defective BaTiO$_{3}$ in the perovskite structure with 1 O vacancy and 2 Ti-site Er per 8 f.u., stress-free P1 cell, most stable ordering found, pseudocubic frame with a ≤ b ≤ c by DFT-LDA (remark: not checked against measurements; includes local shifts around the defects) => mean polar displacement Δ_Ti along a 0.105 Å, avg. Ti polar shift ∥ b 0.105 Å, average polar shift of Ti in the c direction 0.052 Å, P$_{ion}$ (formal charges) 16.3 μC cm⁻²
polar orthorhombic (Pca21) ZrO2 with Al on 6.25% of the cation sites and compensating vacancies on 1.56% of the O sites, with the dopants filling adjacent cation planes in turn, normal to the polar phase's c axis, stress-free, Zr30Al2O63 cell, single domain, axis 1 the long one and 3 along the polarization as counted from fluorite by HSE (remark: not checked against measurements) => 33 component of the piezoelectric strain tensor d -1.8 pm/V, 31 component of the piezoelectric strain tensor d -7.2 pm/V, 32 component of the piezoelectric strain tensor d -1.7 pm/V, 15 component of the piezoelectric strain tensor d -6.8 pm/V, 24 component of the piezoelectric strain tensor d 7.6 pm/V, piezoelectric strain coefficient d33,f of a laterally clamped film, along c -3.78 pm/V